At the HSE level, the (11-20) surface of hexagonal Gd2O3 in P-3m1 (3.7 Å film) shows an ionization potential (IP) of 5.15 eV. At the vdW-DF2 level, the (010) facet of Na3Sr2CaSb2Bi in Amm2 (20.9 Å film) shows an ionization potential (IP) of 3.15 eV.